According to rVV10, an ultrathin sheet of Zr3HfS8 (P2/m) (2-layer stack) has a CBM depth below vacuum of 5.4 eV.